Q: What does r2SCAN+rVV10 give for a freestanding (110)-oriented monoclinic HfO<sub>2</sub> (P21/c) thin film with a thickness of 8 cation layers (under -3% biaxial strain, clean surfaces) (remark: the same calculation in HSE06 missed its lab check; the k-mesh can miss a band edge)?
A: The ionization energy from the bulk VBM averaged over both surfaces is 6.45 eV.

Q: What does optB88-vdW//r2SCAN+rVV10 give for an inhibitor layer of 1-octanethiol (bound by OctSH → C8H17S* + ½ H2) on bare TiN(100) (1.78 nm² cell) (remark: r2SCAN+rVV10 missed its lab check on layers' densities and losses)?
A: The reaction energy per newly adsorbed molecule as the surface density rises from 3.9 to 4.5 molecules/nm² is -2.05 eV and the reaction energy per newly adsorbed molecule as the surface density rises from 4.5 to 5 molecules/nm² is -2.05 eV.

Task: estimate the optB88-vdW//rev-vdW-DF2 result for SiIN(CH<sub>3</sub>)<sub>2</sub>* dissociation to SiN(CH<sub>3</sub>)<sub>2</sub>* + I* over Si-terminated TiSi(210) (lattice constants b < c < a) (remark: not checked against measurements).
Answer: reaction energy at infinite separation of the adsorbed species 0.02 eV

Q: What does PBEsol give for a single Al adatom on a pseudomorphic Al bilayer on the Ru(0001) surface (remark: the same calculation in r2SCAN+rVV10 missed its lab check on metal adatoms; the adatom is metastable, as it's lower once it enters or rearranges the surface; the added element's arrangement is assumed)?
A: The adsorption energy relative to the free atom (negative = bound) is -2.799 eV.

Q: What does rev-vdW-DF2 give for an ordered monolayer of the phosphonic acid C10H6F17O3P (R-PO(OH)2 → RPO3H* + ½ H2, R = 1H,1H,2H,2H-perfluorodecyl) on clean Mo(110) single-crystal surface (coverage 2.38 molecules nm⁻², 1 per surface cell) (remark: this kind of calculation missed its lab check; such changes were mostly too negative)?
A: The work function change upon coating is -0.78 eV.

Task: estimate the r2SCAN+rVV10 with HSE06 band edges result for Ge on the S site (Ge<sub>S</sub>) in wurtzite cadmium(II) sulfide (remark: a charge may not be stable).
Answer: zero-phonon energy for electron capture at a centre of charge +1 1.18 eV, lattice relaxation energy for electron capture by the +1 charge state 0.46 eV, mean phonon energy ħω for electron capture at q = +1 18 meV, lower bound on the HR factor for electron capture at charge +1 25.8, classical electron capture barrier ΔE<sub>b</sub> (initial charge +1) 0.29 eV and emission linewidth at 300 K for electron capture by the +1 charge state 0.37 eV

Task: estimate the rev-vdW-DF2//r2SCAN+rVV10 result for the reaction MoCl5 → MoCl4* + Cl* at a full inhibitor layer of 1,2-ethanedithiol (bound by ethanedithiol → C2H4* + 2 S* + H2; 2.0 per nm²) on clean (110) facet of W (slab cell with a surface area of 1.48 nm²) (remark: not checked against measurements; the inhibitors move aside, over an unknown barrier).
Answer: reaction energy to the adsorbed products, relative to the separated reactants -2.49 eV

Task: estimate the r2SCAN + Boltzmann transport with electron-phonon scattering result for hcp cadmium metal in P6<sub>3</sub>/mmc (remark: this method missed its lab check on Hall coefficients for a constant mean free path; the phonons aren't converged).
Answer: ordinary R<sub>H</sub> at 295 K (H ∥ a, low-field limit, negative if electron-like) 0.374 ×10⁻¹⁰ m³/C, ordinary Hall coefficient R<sub>0</sub> in the low-field limit (T = 295 K, H ∥ c, negative for electrons) 1.42 ×10⁻¹⁰ m³/C, low-field ordinary Hall constant at 295 K, averaged over field directions (positive if hole-like) 0.722 ×10⁻¹⁰ m³/C and lattice-scattering-limited Hall mobility at 295 K based on averages over directions 5.4 cm² V⁻¹ s⁻¹

Q: What does HISS + one-dimensional multiphonon theory with HSE06 coupling give for S on the O site (S<sub>O</sub>) in α-aluminium oxide in R-3c (net spin moment: 0 μB for charge +2, 1 μB for charge +1) (remark: one charge is never the lowest (negative U); a lower electronic state was found; one vibration describes it poorly; other routes probably dominate; such values missed their lab check badly, and real capture can be far faster)?
A: The direct non-radiative multiphonon capture cross-section for electrons at 300 K, defect initially in charge state +2 is 6.1e-24 cm².

Q: What does ωB97X-D3(BJ) give for gaseous HfCpCl3⁻ (doublet, anion of: trichloro(cyclopentadienyl)hafnium)?
A: The smallest Cl–Hf–Cp bond angle is 112 degrees and the ∠(Cl–Hf–Cp)_max is 125 degrees.

Task: estimate the r2SCAN on r2SCAN+rVV10 geometries result for a freestanding (-111)-oriented monoclinic Hf<sub>0.5</sub>Zr<sub>0.5</sub>O<sub>2</sub> (P21/c) thin film with a thickness of 6 cation layers (Hf and Zr in alternate planes, bare, doped with 2 Y for Hf and 1 O vacancy per 44 Å² cell, dopants in the second cation layer) (remark: not checked against measurements; includes a move of the O vacancy to the surface).
Answer: dopant solution energy (bixbyite Y<sub>2</sub>O<sub>3</sub> consumed, monoclinic HfO<sub>2</sub> formed) 0.253 eV per Y and dopant-induced shift in the vacuum-level step ΔE<sub>vac</sub> (dopant side minus far side) -0.77 eV

Task: estimate the ωB97M-V//ωB97X-D3(BJ) result for the polar dissociation of an isolated CFBrI<sub>2</sub> molecule to CFBrI⁺ and I⁻ by electron impact (remark: not checked against measurements).
Answer: thermochemical threshold at 0 K 6.65 eV

Task: estimate the r2SCAN+rVV10 result for Al-substituted polar orthorhombic ZrO<sub>2</sub> with Al on 6.25% of cation sites and 1.56% of the O sites vacant to compensate it ((001) thin film under -2% epitaxial strain, equal biaxial, one Zr<sub>30</sub>Al<sub>2</sub>O<sub>63</sub> SQS supercell, single-domain, Cartesian 1 along the longest lattice vector of the polar cell, 3 along +P with fluorite as the zero of polarization) (remark: not checked against measurements; functionals disagree widely).
Answer: effective piezoelectric coefficient d<sub>33</sub>,f of a clamped film along the film normal -1.92 pm/V

Q: What does ωB97M-V//ωB97X-D3(BJ) give for gaseous [TaF5]2 (name: tantalum pentafluoride dimer)?
A: The change in cation energy upon geometry optimization from the neutral structure is -1.98 eV and the ΔE<sub>relax</sub> (anion, neutral geometry → anion geometry) is -0.89 eV.

Task: estimate the rev-vdW-DF2 result for CH<sub>3</sub>(ads) on TiSi<sub>2</sub>(021) (C49 structure, Si termination, a < c < b).
Answer: nearest-neighbour C_ads–Si_surf distance 1.91 Å, nearest-neighbour H_ads–Ti_surf distance 2.15 Å and r<sub>max</sub>(C–H), adsorbate-internal bonds 1.13 Å

Task: estimate the rev-vdW-DF2 result for SiH<sub>2</sub>* → SiH* + H* on the Ni/Si-terminated NiSi(010) surface (lattice parameters b < a < c) (remark: not checked against measurements).
Answer: reaction energy at infinite separation of the adsorbed species -0.16 eV